## OH-terminated anatase TiO2(001) (4.7 terminal OH nm⁻²), surface Ti atom (bonded to 5 O, and to N of the adsorbate; 1.6 Å below the adsorbate-free surface's top heavy atom) beside intact adsorbed BuNH2, coverage 0.78 per nm²
r²SCAN on r²SCAN+rVV10 geometries results
remark: the real surface's full reconstruction is left out; at best metastable, as a reacted form is lower
Bader atomic charge q(Ti) in the electronic ground state: 2.31 e
Bader charge of Ti with the core hole (hole charge included): 2.10 e